Calculated properties

ordered W0.5Mo0.5Ge2 (P4/mmm) by r²SCAN → ε_2^inter(3 eV) 42, ε_2^inter(5 eV) 14
LaAuInGa2 (Imm2) by r²SCAN → ε_2^inter(0.5 eV) 24, ε_2^inter(0.75 eV) 60, ε_2^inter(1 eV) 38, ε_2^inter(1.25 eV) 36, ε_2^inter(1.5 eV) 32, ε_2^inter(2 eV) 26
Hf2ZnAl3 (R-3m) by r²SCAN → ε_2^inter(3 eV) 20, ε_2^inter(5 eV) 12
TiPd14In (P4/mmm) by r²SCAN → ε_2^inter(0.5 eV) 82, ε_2^inter(0.75 eV) 69, ε_2^inter(1 eV) 49, ε_2^inter(1.25 eV) 44, ε_2^inter(1.5 eV) 40, ε_2^inter(2 eV) 24
ScZn4Ga2 (Cmmm) by r²SCAN → ε_2^inter(3 eV) 21, ε_2^inter(5 eV) 6.1
RhIr2Pt (Pmm2) by r²SCAN → ε_2^inter(3 eV) 16, ε_2^inter(5 eV) 4.5
Ba2Mg15Al2 (R-3m) by r²SCAN → ε_2^inter(0.5 eV) 99, ε_2^inter(0.75 eV) 59, ε_2^inter(1 eV) 61, ε_2^inter(1.25 eV) 61, ε_2^inter(1.5 eV) 49, ε_2^inter(2 eV) 20
Ru6CuP4 (P-6m2) by r²SCAN → ε_2^inter(0.5 eV) 73, ε_2^inter(0.75 eV) 52, ε_2^inter(1 eV) 40, ε_2^inter(1.25 eV) 33, ε_2^inter(1.5 eV) 27, ε_2^inter(2 eV) 26
Ca3Ag4In (P4/mmm) by r²SCAN → ε_2^inter(0.5 eV) 85, ε_2^inter(0.75 eV) 46, ε_2^inter(1 eV) 41, ε_2^inter(1.25 eV) 24, ε_2^inter(1.5 eV) 15, ε_2^inter(2 eV) 9.7
Ti4Nb2In2C (I4/mmm) by r²SCAN → ε_2^inter(0.5 eV) 32, ε_2^inter(0.75 eV) 34, ε_2^inter(1 eV) 32, ε_2^inter(1.25 eV) 31, ε_2^inter(1.5 eV) 25, ε_2^inter(2 eV) 21
VCrFeAl (F-43m) by r²SCAN → ε_2^inter(0.5 eV) 28, ε_2^inter(0.75 eV) 19, ε_2^inter(1 eV) 20, ε_2^inter(1.25 eV) 25, ε_2^inter(1.5 eV) 27, ε_2^inter(2 eV) 27
Nb3S (I-42m) by r²SCAN → ε_2^inter(3 eV) 22, ε_2^inter(5 eV) 11
Pd3PtSb2 (Cmc21) by r²SCAN → ε_2^inter(0.5 eV) 54, ε_2^inter(0.75 eV) 52, ε_2^inter(1 eV) 41, ε_2^inter(1.25 eV) 37, ε_2^inter(1.5 eV) 34, ε_2^inter(2 eV) 21
Ba2YO4 (I4/mmm) by r²SCAN → ε_2^inter(3 eV) 0.00, ε_2^inter(5 eV) 0.09
Mg5Ta3N8 (R-3m) by r²SCAN → ε_2^inter(3 eV) 4.3, ε_2^inter(5 eV) 4.1
MgAg2Bi (P4/mmm) by r²SCAN → ε_2^inter(3 eV) 14, ε_2^inter(5 eV) 3.0
Cr2NiRh2 (C2/m) by r²SCAN → ε_2^inter(0.5 eV) 114, ε_2^inter(0.75 eV) 87, ε_2^inter(1 eV) 76, ε_2^inter(1.25 eV) 66, ε_2^inter(1.5 eV) 60, ε_2^inter(2 eV) 38
ordered BaGa2.5Al1.5 (Ibam) by r²SCAN → ε_2^inter(0.5 eV) 49, ε_2^inter(0.75 eV) 31, ε_2^inter(1 eV) 23, ε_2^inter(1.25 eV) 24, ε_2^inter(1.5 eV) 26, ε_2^inter(2 eV) 28
Nb2NiRh2 (C2/m) by r²SCAN → ε_2^inter(3 eV) 24, ε_2^inter(5 eV) 11
Mg8ZnAl2 (Immm) by r²SCAN → ε_2^inter(0.5 eV) 87, ε_2^inter(0.75 eV) 41, ε_2^inter(1 eV) 37, ε_2^inter(1.25 eV) 75, ε_2^inter(1.5 eV) 62, ε_2^inter(2 eV) 28
Ti2Zn3 (I4/mmm) by r²SCAN → ε_2^inter(0.5 eV) 39, ε_2^inter(0.75 eV) 34, ε_2^inter(1 eV) 25, ε_2^inter(1.25 eV) 23, ε_2^inter(1.5 eV) 22, ε_2^inter(2 eV) 18
LaNiRhSnSb (P4/nmm) by r²SCAN → ε_2^inter(3 eV) 11, ε_2^inter(5 eV) 7.9
FeNi4Cu (Pmmm) by r²SCAN → ε_2^inter(0.5 eV) 53, ε_2^inter(0.75 eV) 34, ε_2^inter(1 eV) 31, ε_2^inter(1.25 eV) 32, ε_2^inter(1.5 eV) 30, ε_2^inter(2 eV) 24
Hf3Po2 (I4/mmm) by r2SCAN+rVV10 → ε_2^inter(3 eV) 14, ε_2^inter(5 eV) 11
Sc3PtIn3Sn2 (P-62m) by r²SCAN → ε_2^inter(0.5 eV) 13, ε_2^inter(0.75 eV) 12, ε_2^inter(1 eV) 16, ε_2^inter(1.25 eV) 21, ε_2^inter(1.5 eV) 25, ε_2^inter(2 eV) 21
BaAu2ZnGa (I-4m2) by r²SCAN → ε_2^inter(0.5 eV) 52, ε_2^inter(0.75 eV) 33, ε_2^inter(1 eV) 31, ε_2^inter(1.25 eV) 26, ε_2^inter(1.5 eV) 24, ε_2^inter(2 eV) 21
Sc3Cu7Zn2 (R-3m) by r²SCAN → ε_2^inter(0.5 eV) 134, ε_2^inter(0.75 eV) 51, ε_2^inter(1 eV) 30, ε_2^inter(1.25 eV) 26, ε_2^inter(1.5 eV) 17, ε_2^inter(2 eV) 11
Zr3Ni2 (P4/mbm) by r²SCAN → ε_2^inter(0.5 eV) 103, ε_2^inter(0.75 eV) 66, ε_2^inter(1 eV) 61, ε_2^inter(1.25 eV) 42, ε_2^inter(1.5 eV) 32, ε_2^inter(2 eV) 20
V4AlSnC2 (P-6m2) by r²SCAN → ε_2^inter(3 eV) 14, ε_2^inter(5 eV) 14
Ni2RuPd (P4/mmm) by r²SCAN → ε_2^inter(3 eV) 14, ε_2^inter(5 eV) 3.9
SrCu2Bi2 (P21/m) by r2SCAN+rVV10 → ε_2^inter(3 eV) 16, ε_2^inter(5 eV) 7.2
Ti4SiC2Sb (P-6m2) by r²SCAN → ε_2^inter(3 eV) 12, ε_2^inter(5 eV) 11